Computed values

We ran transition-state theory on ωB97M-V//r2SCAN+rVV10 on the reaction Ru(tmm)(CO)3 → Ru(tmm)(CO)2* + CO (Ru(tmm)(CO)3 = tricarbonyl(trimethylenemethane)ruthenium) at a full inhibitor layer of (dimethylamino)trimethylsilane (bound by SiMe3(NMe2) → SiMe3(NMe2)*; 0.9 per nm²) on F-terminated amorphous Al2O3 (7.2 F nm⁻²) (surface cell area 1.11 nm², p = 10 Pa) (remark: not checked against measurements; one patch of a glass that a learned potential made; the slab has a lower form; with estimated vibrations) and found that its Arrhenius activation energy of the reaction from the adsorbed state (250 °C) is 1.64 eV, its log10 of the rate constant of the reaction from the adsorbed state in s⁻¹ (250 °C) is -1.9, its log10 of the reverse rate constant in s⁻¹ (250 °C) is 12.1 and its log10 of the reaction probability per collision (250 °C) is -11.5. When bis(ethylcyclopentadienyl)ruthenium adsorbed on a full inhibitor layer of 1,3-diisopropylimidazol-2-ylidene (bound by IiPr → C9H15N2* + ½ H2; 1.9 per nm²), less one molecule per cell, on clean (0001) surface of ruthenium (simulation cell cross-section 1.57 nm²) is calculated with optB88-vdW//r2SCAN+rVV10 (remark: not checked against measurements), the molecular adsorption energy (negative if bound) is -0.76 eV. We ran r2SCAN+rVV10 on the reaction O-[C3H9Si]* + Mo(MeCp)(CO)2(NO) → O-Mo(CO)2(NO)* + [C3H9Si]MeCp (Mo(MeCp)(CO)2(NO) = dicarbonyl(methylcyclopentadienyl)(nitrosyl)molybdenum) at a full inhibitor layer of (dimethylamino)trimethylsilane (bound by SiMe3(NMe2) + H* → SiC3H9* + C2H7N; 2.8 per nm²), less one molecule per cell, on amorphous SiO2 with 4.1 OH per nm² (1.45 nm² cell) (remark: an unconfirmed saddle; one patch of a glass that a learned potential made; the slab has a lower form) and found that its Bader charge of the reacting O atom at the transition state is -1.65 e, its Bader charge of the reacting Si atom at the transition state is 2.89 e, its Bader charge of the reacting Mo atom at the transition state is 1.58 e and its Bader charge of the reacting C atom at the transition state is -0.39 e. When the reaction [C6H5N]H* + MoOCl4 → [C6H5N]MoCl4(OH)* at a full inhibitor layer of aniline (bound by aniline → C6H6N* + ½ H2; 2.7 per nm²) on clean (110) surface of tungsten (surface cell area 1.48 nm², p = 10 Pa) is calculated with transition-state theory on optB88-vdW//r2SCAN+rVV10 (remark: not checked against measurements; with estimated vibrations), the Arrhenius activation energy of the reaction from the adsorbed state (400 °C) is 1.02 eV, the log10 of the rate constant of the reaction from the adsorbed state in s⁻¹ (400 °C) is 5.6, the log10 of the reverse rate constant in s⁻¹ (400 °C) is 10.7 and the log10 of the forward rate per site in s⁻¹, ignoring the reverse reaction (400 °C) is 4.1. When RuO4 adsorbed on a full inhibitor layer of butyltrihydroxysilane (bound by Si(nBu)(OH)3 → SiC4H11O3* + ½ H2; 5.4 per nm²), less one molecule per cell, on clean (111) surface of copper (simulation cell cross-section 1.48 nm²) is calculated with optB88-vdW//r2SCAN+rVV10 (remark: not checked against measurements; includes a rearrangement of the surface; it binds more strongly between the inhibitors; the reference layer relaxed to a lower form), the molecular adsorption energy (negative if bound) is -0.88 eV. When the reaction C8H11O2Si* + H* → C6H6 + C2H6O2Si* at a full inhibitor layer of trimethoxy(phenyl)silane (bound by SiPh(OMe)3 + H* → SiC8H11O2* + CH4O; 2.5 per nm²) on non-crystalline HfO2 with 6.7 surface OH groups per square nanometer (simulation cell cross-section 1.19 nm²) is calculated with transition-state theory on HSE06-D3(BJ)//r2SCAN+rVV10 (remark: r2SCAN+rVV10 missed its lab check on layers' densities and losses; one patch of a glass that a learned potential made; other bonds change too; with estimated vibrations), the log10 of the rate constant of the forward reaction in s⁻¹ (250 °C) is -4.8. When the reaction RuO4 → RuO3* + O* (opening one of the surface's Si-Si bonds, with one of its O inserted into a bond of the surface) on Si(100) (2×1) reconstructed surface with every dimer atom capped by one Cl (simulation cell cross-section 1.18 nm²) is calculated with HSE06-D3(BJ)//r2SCAN+rVV10 (remark: not checked against measurements; a structure isn't fully relaxed; the product isn't quite the equation's), the reaction energy (from the separated reactants to the adsorbed products) is -5.32 eV. When the reaction O-H* + Hf(NMe2)4 → O-Hf(NMe2)3* + HNMe2 (Hf(NMe2)4 = tetrakis(dimethylamido)hafnium) at a full inhibitor layer of 3-hexyne (bound by hexyne + H* → C6H11*; 3.1 per nm²) on TiN(111), with a full layer of O in the places of the next N, and H on one O in three (1.62 nm² cell, gas at 10 Pa) is calculated with transition-state theory on rev-vdW-DF2//r2SCAN+rVV10 (remark: not checked against measurements; from a constrained structure, not a true saddle; with estimated vibrations), the Arrhenius activation energy of the reaction from the adsorbed state (250 °C) is 6.01 eV, the log10 of the rate constant of the reaction from the adsorbed state in s⁻¹ (250 °C) is -48.0 and the log10 of the reaction probability per collision (250 °C) is -62.3. When the reaction Ru(tmm)(CO)3 → Ru(tmm)(CO)2* + CO (Ru(tmm)(CO)3 = tricarbonyl(trimethylenemethane)ruthenium) at a full inhibitor layer of butylphosphonic acid (bound by BuPO3H2 + OH* → PC4H10O3* + H2O; 3.4 per nm²) on amorphous MoO3 with 4.1 OH per nm² (a model of molybdenum's native oxide) (1.46 nm² cell, gas at 10 Pa) is calculated with transition-state theory on rev-vdW-DF2//r2SCAN+rVV10 (remark: not checked against measurements; a structure isn't fully relaxed; from a constrained structure, not a true saddle; one patch of a glass that a learned potential made; with estimated vibrations), the log10 of the net rate per site in s⁻¹, ignoring competing reactions (150 °C) is -23.0, the log10 of the net rate per site in s⁻¹, ignoring competing reactions (250 °C) is -18.5 and the log10 of the net rate per site in s⁻¹, ignoring competing reactions (350 °C) is -15.5. When the reaction aniline → C6H6N* + H* (by C-H scission, on the surface's metal atoms) on bare cubic TaN(100), distorted (1.54 nm² cell) is calculated with r2SCAN+rVV10 (remark: a structure isn't fully relaxed; its electronic state is in doubt; the ideal slab's distortion is peculiar to this cell), the Bader charge of the reacting Ta atom at the transition state is 1.95 e, the Bader charge of the reacting C atom at the transition state is -0.25 e and the Bader charge of the reacting H atom at the transition state is -0.20 e. When the reaction Hf(NMe2)4 → Hf(NMe2)3* + NMe2* (Hf(NMe2)4 = tetrakis(dimethylamido)hafnium) at a full inhibitor layer of butanal (bound by butanal → C4H7O* + ½ H2; 5.4 per nm²), less one molecule per cell, on clean (111) surface of platinum (surface cell area 1.67 nm², p = 10 Pa) is calculated with transition-state theory on optB88-vdW//r2SCAN+rVV10 (remark: not checked against measurements; from a constrained structure, not a true saddle; the final products' energy is unknown; the reference layer relaxed to a lower form; with estimated vibrations), the log10 of the net rate per site in s⁻¹, ignoring competing reactions (150 °C) is -30.0, the log10 of the net rate per site in s⁻¹, ignoring competing reactions (250 °C) is -25.7 and the log10 of the net rate per site in s⁻¹, ignoring competing reactions (350 °C) is -22.7. When the reaction Ru(EtCp)2 → Ru(EtCp)* + EtCp* (opening one of the surface's Si-N bonds; Ru(EtCp)2 = bis(ethylcyclopentadienyl)ruthenium) on non-crystalline Si3N4 with areal densities of 4.3 F and 4.3 NH per square nanometre (surface cell area 1.16 nm², p = 10 Pa) is calculated with transition-state theory on r2SCAN+rVV10 (remark: this method missed its lab check on sticking probabilities; crowded by its periodic images; its edge-sharing tetrahedra may be unusually reactive; one patch of a glass that a learned potential made; the slab has a lower form; with estimated vibrations), the log10 of the prefactor of the reaction from the adsorbed state in s⁻¹ (250 °C) is 12.9 and the log10 of the rate constant of the reaction from the adsorbed state in s⁻¹ (250 °C) is -14.9. When the reaction C6H5* + H2 → C6H6 + H* at a full inhibitor layer of C6H6 (bound by C6H6 → C6H5* + ½ H2; 2.6 per nm²) on clean (110) surface of molybdenum (simulation cell cross-section 1.54 nm²) is calculated with optB88-vdW//r2SCAN+rVV10 (remark: r2SCAN+rVV10 missed its lab check on layers' densities and losses), the reaction energy (from the separated reactants to the adsorbed products) is -1.00 eV, the reaction energy (from the separated reactants to the separated products) is 0.83 eV, the reaction energy (from the separated reactants to the separated products, with the surface annealed) is 0.72 eV and the desorption energy of the gaseous product is 1.83 eV. We ran r2SCAN+rVV10 on the reaction MoO2Cl2 → MoOCl2(H)* + O* (in which the surface's Si-Ge bond parts, with what it took from the surface in brackets, with further changes of bonds) on OH/H-terminated Si0.5Ge0.5(100) (Si-OH and Ge-H on every dimer, alternating from side to side along the row) (simulation cell cross-section 1.22 nm²) (remark: not checked against measurements; one random arrangement of the alloy; other bonds change too) and found that its reaction energy (from the separated reactants to the adsorbed products) is -1.58 eV. We ran transition-state theory on r2SCAN+rVV10 on the reaction HfCl4 → HfCl3* + Cl* at a full inhibitor layer of aniline (bound by aniline → C6H6N* + ½ H2; 3.4 per nm²) on bare WC(0001) with W termination (surface cell area 0.88 nm², p = 10 Pa) (remark: not checked against measurements; the inhibitors move aside, over an unknown barrier; the layer has a lower form; with estimated vibrations) and found that its Arrhenius activation energy of the reaction from the adsorbed state (250 °C) is 1.16 eV, its log10 of the prefactor of the reaction from the adsorbed state in s⁻¹ (250 °C) is 13.1, its log10 of the rate constant of the reaction from the adsorbed state in s⁻¹ (250 °C) is 1.9, its log10 of the reverse rate constant in s⁻¹ (250 °C) is -8.7 and its log10 of the reaction probability per collision (250 °C) is -7.5. When H2 adsorbed on amorphous TiO2 at a coverage of 4.1 OH/nm² after conversion of one O-H* site to O-Mo(NᵗBu)₂(NMe₂)* by Mo(NᵗBu)₂(NMe₂)₂ with release of HNMe₂ (surface cell area 1.46 nm², p = 10 Pa) is calculated with transition-state theory on rev-vdW-DF2//r2SCAN+rVV10 (remark: not checked against measurements; one patch of a glass that a learned potential made; the precursor's own reaction is doubtful), the log10 of the equilibrium fractional coverage by the intact molecule, ignoring reactions (250 °C) is -8.9.